First-principles data

Crystal & Symmetry & System & Method & Remark & Electron band mass [m₀] & observed \\
\hline
KLaHf2O6 & Pmm2 & - & DFT-LDA & - & 0.58 & - \\
Ba2ZnGe2O7 & P-421m & - & GGA-PBEsol & - & 0.37 & - \\
ordered Ga0.5Al0.5P & P3m1 & +0.8% uniaxial strain along [0001] & r²SCAN & - & 0.28 & - \\
MgZnAl4O8 & F-43m & at 10 GPa & GGA-PBE & - & 0.38 & - \\
ordered MoS0.25Se1.75 & Pm & -3% biaxial strain in the (001) plane & GFN1-xTB (tight binding) & doubtful: it relaxed to a cell whose proportions differ from the given one's by over 8% & 0.79 & - \\
MgLa2O4 & I4/mmm & +2.4% uniaxial strain along [110], other dimensions held & GGA-PBE & - & 0.58 & - \\
HfO2 & Pca2_1 & at 7.5 GPa & r²SCAN & - & 1.73 & - \\
high quartz (SiO2) & - & +2.4% biaxial strain in the (0001) plane, other dimensions held & GGA-PBE & doubtful: the differences between the cells may be largely numerical noise or rounding & 0.51 & SiO2 (amorphous): electron mass 0.5 m_e (film, tunnelling effective mass, thermally grown thin oxide, Fowler-Nordheim tunnelling) \\